DFT results

| formula | symmetry | system | theory | remark | result |
|---|---|---|---|---|---|
| K2MgSn | P21/m | temperature: 300 | r2SCAN meta-GGA | - | κ_L along the highest-κ direction at room temperature (r2SCAN, BTE) 1.53 W/m-K; average lattice thermal conductivity κ_L at room temperature without isotope scattering (Boltzmann transport equation, r2SCAN) 0.92 W/m-K; 4-phonon to total scattering rate ratio for heat-carrying modes (phonon BTE, r2SCAN, 300 K) 12.0 %; mean free path above which phonons carry half of the heat at room temperature (Boltzmann transport, r²SCAN) 9.8 nm; κ_ph,a (300 K, r2SCAN BTE) 0.56 W/m-K; phonon thermal conductivity along b at room temperature from r²SCAN Boltzmann transport calculations 1.53 W/m-K |
| Ta2MgO6 | R3 | temperature: 300 | r2SCAN meta-GGA | - | κ_L along the highest-κ direction at room temperature (r2SCAN, BTE) 10.77 W/m-K; average lattice thermal conductivity κ_L at room temperature without isotope scattering (Boltzmann transport equation, r2SCAN) 9.84 W/m-K; 4-phonon to total scattering rate ratio for heat-carrying modes (phonon BTE, r2SCAN, 300 K) 3.5 %; mean free path above which phonons carry half of the heat at room temperature (Boltzmann transport, r²SCAN) 52.0 nm; κ_ph,a (300 K, r2SCAN BTE) 9.35 W/m-K; phonon thermal conductivity along b at room temperature from r²SCAN Boltzmann transport calculations 9.35 W/m-K |
| SrGe | P212121 | temperature: 300 | r2SCAN meta-GGA | - | κ_L along the highest-κ direction at room temperature (r2SCAN, BTE) 2.01 W/m-K; average lattice thermal conductivity κ_L at room temperature without isotope scattering (Boltzmann transport equation, r2SCAN) 1.65 W/m-K; 4-phonon to total scattering rate ratio for heat-carrying modes (phonon BTE, r2SCAN, 300 K) 6.1 %; mean free path above which phonons carry half of the heat at room temperature (Boltzmann transport, r²SCAN) 18.9 nm; κ_ph,a (300 K, r2SCAN BTE) 1.14 W/m-K; phonon thermal conductivity along b at room temperature from r²SCAN Boltzmann transport calculations 2.01 W/m-K |
| Sn4Au4Zr3 | I-42m | temperature: 300 | r2SCAN meta-GGA | - | κ_L along the highest-κ direction at room temperature (r2SCAN, BTE) 6.54 W/m-K; average lattice thermal conductivity κ_L at room temperature without isotope scattering (Boltzmann transport equation, r2SCAN) 6.47 W/m-K; 4-phonon to total scattering rate ratio for heat-carrying modes (phonon BTE, r2SCAN, 300 K) 3.7 %; mean free path above which phonons carry half of the heat at room temperature (Boltzmann transport, r²SCAN) 132.3 nm; κ_ph,a (300 K, r2SCAN BTE) 6.54 W/m-K; phonon thermal conductivity along b at room temperature from r²SCAN Boltzmann transport calculations 6.54 W/m-K |
| GeWO4 | P21/c | temperature: 300 | r2SCAN meta-GGA | - | κ_L along the highest-κ direction at room temperature (r2SCAN, BTE) 5.61 W/m-K; average lattice thermal conductivity κ_L at room temperature without isotope scattering (Boltzmann transport equation, r2SCAN) 4.74 W/m-K; 4-phonon to total scattering rate ratio for heat-carrying modes (phonon BTE, r2SCAN, 300 K) 5.7 %; mean free path above which phonons carry half of the heat at room temperature (Boltzmann transport, r²SCAN) 56.8 nm; κ_ph,a (300 K, r2SCAN BTE) 3.97 W/m-K; phonon thermal conductivity along b at room temperature from r²SCAN Boltzmann transport calculations 5.61 W/m-K |
| ordered CdTe0.5S0.5 | Pmc21 | temperature: 300 | r2SCAN meta-GGA | - | κ_L along the highest-κ direction at room temperature (r2SCAN, BTE) 3.58 W/m-K; average lattice thermal conductivity κ_L at room temperature without isotope scattering (Boltzmann transport equation, r2SCAN) 3.29 W/m-K; 4-phonon to total scattering rate ratio for heat-carrying modes (phonon BTE, r2SCAN, 300 K) 22.7 %; mean free path above which phonons carry half of the heat at room temperature (Boltzmann transport, r²SCAN) 122.2 nm; κ_ph,a (300 K, r2SCAN BTE) 3.58 W/m-K; phonon thermal conductivity along b at room temperature from r²SCAN Boltzmann transport calculations 2.91 W/m-K |
| W2LaSr2N6 | I4/mmm | temperature: 300 | r2SCAN meta-GGA | without scattering by electrons; metallic, and in good metals electrons carry most of the heat; the lattice part leaves out scattering by electrons, so may be too high | κ_L along the highest-κ direction at room temperature (r2SCAN, BTE) 13.83 W/m-K; average lattice thermal conductivity κ_L at room temperature without isotope scattering (Boltzmann transport equation, r2SCAN) 11.27 W/m-K; κ_ph,a (300 K, r2SCAN BTE) 13.83 W/m-K; phonon thermal conductivity along b at room temperature from r²SCAN Boltzmann transport calculations 13.83 W/m-K; c-axis phonon thermal conductivity κ_ph at room temperature (Boltzmann transport equation, r²SCAN meta-GGA) 5.96 W/m-K |
| Pt5Si4 | P21/m | temperature: 300 | r2SCAN meta-GGA | without scattering by electrons; metallic, and in good metals electrons carry most of the heat; the lattice part leaves out scattering by electrons, so may be too high | κ_L along the highest-κ direction at room temperature (r2SCAN, BTE) 3.22 W/m-K; average lattice thermal conductivity κ_L at room temperature without isotope scattering (Boltzmann transport equation, r2SCAN) 2.73 W/m-K; κ_ph,a (300 K, r2SCAN BTE) 2.14 W/m-K; phonon thermal conductivity along b at room temperature from r²SCAN Boltzmann transport calculations 2.88 W/m-K; c-axis phonon thermal conductivity κ_ph at room temperature (Boltzmann transport equation, r²SCAN meta-GGA) 3.21 W/m-K |